Computed values

| crystal | case | functional | remark | result |
|---|---|---|---|---|
| gaseous GaH(OEt) | name: ethoxohydridogallium | ωB97M-V//ωB97X-D3(BJ) | - | Ga-centred 4p character of the orbital holding the additional electron in the structurally relaxed anion 45 %; Ga-centred 4s character of the orbital holding the additional electron in the structurally relaxed anion 28 %; H-centred 1s character of the orbital holding the additional electron in the structurally relaxed anion 20 %; root-mean-square radius of the excess electron's orbital at the optimized anion geometry 2.0 Å |
| gaseous GaHMe | name: hydrido(methyl)gallium | ωB97M-V//ωB97X-D3(BJ) | - | Ga-centred 4p character of the orbital holding the additional electron in the structurally relaxed anion 46 %; Ga-centred 4s character of the orbital holding the additional electron in the structurally relaxed anion 28 %; H-centred 1s character of the orbital holding the additional electron in the structurally relaxed anion 11 %; C-centred 2p character of the orbital holding the additional electron in the structurally relaxed anion 10 %; proportion of the added electron's orbital lying outside the occupied shells of the free atoms at the optimized anion geometry 4 %; root-mean-square radius of the excess electron's orbital at the optimized anion geometry 2.1 Å |
| gaseous Ga(MeCp)Me2 | name: dimethyl(methylcyclopentadienyl)gallium | ωB97M-V//ωB97X-D3(BJ) | - | Ga-centred 4p character of the orbital holding the additional electron in the structurally relaxed anion 48 %; Ga-centred 4s character of the orbital holding the additional electron in the structurally relaxed anion 17 %; C-centred 2p character of the orbital holding the additional electron in the structurally relaxed anion 17 %; H-centred 1s character of the orbital holding the additional electron in the structurally relaxed anion 6 %; proportion of the added electron's orbital lying outside the occupied shells of the free atoms at the optimized anion geometry 8 %; root-mean-square radius of the excess electron's orbital at the optimized anion geometry 2.4 Å |
| gaseous GaPhCl2 | name: dichloro(phenyl)gallium | ωB97M-V//ωB97X-D3(BJ) | - | Ga-centred 4p character of the orbital holding the additional electron in the structurally relaxed anion 32 %; Ga-centred 4s character of the orbital holding the additional electron in the structurally relaxed anion 28 %; Cl-centred 3p character of the orbital holding the additional electron in the structurally relaxed anion 17 %; C-centred 2p character of the orbital holding the additional electron in the structurally relaxed anion 11 %; proportion of the added electron's orbital lying outside the occupied shells of the free atoms at the optimized anion geometry 8 %; root-mean-square radius of the excess electron's orbital at the optimized anion geometry 2.1 Å |
| gaseous Ga(NH2)3 | name: triamidogallium | ωB97M-V//ωB97X-D3(BJ) | the ion is at best metastable | Ga-centred 4p character of the orbital holding the additional electron in the structurally relaxed anion 29 %; N-centred 2p character of the orbital holding the additional electron in the structurally relaxed anion 23 %; Ga-centred 4s character of the orbital holding the additional electron in the structurally relaxed anion 21 %; H-centred 1s character of the orbital holding the additional electron in the structurally relaxed anion 5 %; proportion of the added electron's orbital lying outside the occupied shells of the free atoms at the optimized anion geometry 20 %; root-mean-square radius of the excess electron's orbital at the optimized anion geometry 2.5 Å |
| gaseous GaI | name: gallium monoiodide | ωB97M-V//ωB97X-D3(BJ) | - | Ga-centred 4p character of the orbital holding the additional electron in the structurally relaxed anion 91 %; I-centred 5p character of the orbital holding the additional electron in the structurally relaxed anion 6 %; root-mean-square radius of the excess electron's orbital at the optimized anion geometry 2.5 Å |
| gaseous GaMeBr2 | name: dibromo(methyl)gallium | ωB97M-V//ωB97X-D3(BJ) | - | Ga-centred 4p character of the orbital holding the additional electron in the structurally relaxed anion 30 %; Ga-centred 4s character of the orbital holding the additional electron in the structurally relaxed anion 28 %; Br-centred 4p character of the orbital holding the additional electron in the structurally relaxed anion 20 %; C-centred 2p character of the orbital holding the additional electron in the structurally relaxed anion 9 %; proportion of the added electron's orbital lying outside the occupied shells of the free atoms at the optimized anion geometry 8 %; root-mean-square radius of the excess electron's orbital at the optimized anion geometry 2.2 Å |
| gaseous GaMe(NH2)2 | name: diamido(methyl)gallium | ωB97M-V//ωB97X-D3(BJ) | the ion is at best metastable | Ga-centred 4p character of the orbital holding the additional electron in the structurally relaxed anion 32 %; Ga-centred 4s character of the orbital holding the additional electron in the structurally relaxed anion 17 %; N-centred 2p character of the orbital holding the additional electron in the structurally relaxed anion 14 %; H-centred 1s character of the orbital holding the additional electron in the structurally relaxed anion 6 %; proportion of the added electron's orbital lying outside the occupied shells of the free atoms at the optimized anion geometry 24 %; root-mean-square radius of the excess electron's orbital at the optimized anion geometry 2.8 Å |
| gaseous GaH(PH3) | name: hydrido(phosphine)gallium | ωB97M-V//ωB97X-D3(BJ) | - | Ga-centred 4p character of the orbital holding the additional electron in the structurally relaxed anion 80 %; H-centred 1s character of the orbital holding the additional electron in the structurally relaxed anion 9 %; P-centred 3p character of the orbital holding the additional electron in the structurally relaxed anion 7 %; root-mean-square radius of the excess electron's orbital at the optimized anion geometry 2.5 Å |
| gaseous GaMe2(OEt) | name: ethoxodimethylgallium | ωB97M-V//ωB97X-D3(BJ) | the ion is at best metastable | Ga-centred 4p character of the orbital holding the additional electron in the structurally relaxed anion 45 %; Ga-centred 4s character of the orbital holding the additional electron in the structurally relaxed anion 19 %; C-centred 2p character of the orbital holding the additional electron in the structurally relaxed anion 8 %; H-centred 1s character of the orbital holding the additional electron in the structurally relaxed anion 7 %; O-centred 2p character of the orbital holding the additional electron in the structurally relaxed anion 5 %; C-centred 2s character of the orbital holding the additional electron in the structurally relaxed anion 4 % |
| gaseous GaMe2(nBu) | name: butyldimethylgallium | ωB97M-V//ωB97X-D3(BJ) | the ion is at best metastable | Ga-centred 4p character of the orbital holding the additional electron in the structurally relaxed anion 53 %; Ga-centred 4s character of the orbital holding the additional electron in the structurally relaxed anion 14 %; H-centred 1s character of the orbital holding the additional electron in the structurally relaxed anion 9 %; C-centred 2p character of the orbital holding the additional electron in the structurally relaxed anion 7 %; C-centred 2s character of the orbital holding the additional electron in the structurally relaxed anion 4 %; proportion of the added electron's orbital lying outside the occupied shells of the free atoms at the optimized anion geometry 13 % |
| gaseous GaH2(OiPr) | name: dihydrido(isopropoxo)gallium | ωB97M-V//ωB97X-D3(BJ) | - | Ga-centred 4p character of the orbital holding the additional electron in the structurally relaxed anion 62 %; Ga-centred 4s character of the orbital holding the additional electron in the structurally relaxed anion 15 %; H-centred 1s character of the orbital holding the additional electron in the structurally relaxed anion 10 %; O-centred 2p character of the orbital holding the additional electron in the structurally relaxed anion 7 %; proportion of the added electron's orbital lying outside the occupied shells of the free atoms at the optimized anion geometry 5 %; root-mean-square radius of the excess electron's orbital at the optimized anion geometry 2.1 Å |